1. La5Bi3 (space group P6_3/mcm): r2SCAN+rVV10 shear modulus 28 GPa, Young's modulus 73 GPa
2. Ba4B11O20F (space group Cmc2_1): DD-r2SCANH with spin-orbit coupling calculated band gap 8.80 eV
3. Sr2NiScPO3 (space group P4/nmm): DFT (r2SCAN) shear modulus 56 GPa, Young's modulus 142 GPa
4. Be2SnGeAs4 (space group I-4): DFT (r2SCAN) electronic permittivity by r2SCAN 11.37
5. BePd3P16F48 (space group F-43m): DFT (r2SCAN) (remark: the magnetic order is undecided) largest atomic moment 0.05 μB, magnetisation 0.02 T, size of the spin polarisation at Fermi level 100 %
6. wolframite-type ScNbO4 (space group P2/c): r2SCAN, of the electrons alone, at long wavelengths refractive index 2.232, birefringence 0.126
7. NaSbTe2(10-17) (space group R-3m): r2SCAN+rVV10 surface energy 0.38 J/m²
8. ScMnPt6 (space group P4/mmm): DFT (r2SCAN) (remark: the magnetic order is undecided) net moment 0.58 μB per atom
9. BaGa2O4 (space group P6322): G0W0 from r2SCAN calculated band gap by G0W0 5.66 eV
10. thenardite-type cadmium orthosilicate: G0W0 from r2SCAN calculated excess of the least direct gap over the band gap by G0W0, before the exciton 0.14 eV
11. TbPdTl (space group P-62m), interstitial H: BEEF-vdW (remark: 4f moments left out) binding energy of one added H atom 0.11 eV, volume that one added H atom takes up 4.0 Å³, change of the cell's net moment with one H atom added 0.00 μB
12. realgar (arsenic monosulfide), (11-1)-oriented surface: r2SCAN+rVV10 ionization potential 5.67 eV
13. Cr3Si-type Ti3Pt(310): r2SCAN+rVV10 surface energy 2.54 J/m²
14. Zn4Sn4O11 (space group P1): DFT (r2SCAN) energy of formation -1.59 eV per atom
15. TaIr2Te2 (space group Pbam): r2SCAN+rVV10 barrier to sliding 2.12 meV/Å², barrier to sliding, at the harder gap if there are two 2.12 meV/Å²
16. BaInIO6 (space group P312): hybrid DFT (HSE06) calculated band gap 4.19 eV
17. La3ZnSi3 (space group Imm2): DFT (r2SCAN) bulk modulus 72 GPa
18. Hg12Cd11AuO24 (space group C2/m): DFT (r2SCAN) bulk modulus 56 GPa
19. Cu3TaTe4 (space group P-43m), (100) surface: DFT (r2SCAN) ionization potential 4.53 eV
20. Au2GaBO4 (space group I-4): DFT (r2SCAN) density 9.73 g/cm³, energy above competing phases 370 meV/atom, cohesive energy 4.53 eV/atom, states at Fermi level 0.16 per eV per atom
21. Fe2Ir (space group Cmcm): DFT (r2SCAN) volume 13.0 Å³ per atom
22. Mg11Mn2O13 (space group P-1): r2SCAN+U calculated least direct gap 3.49 eV
23. Ta3Ru5B2(210) (space group P4/mbm): r2SCAN+rVV10 surface energy 3.61 J/m²
24. Ca2MgO3 (space group P-3m1), neutral O vacancy: DFT (r2SCAN) change of the net moment by a vacancy 0.00 μB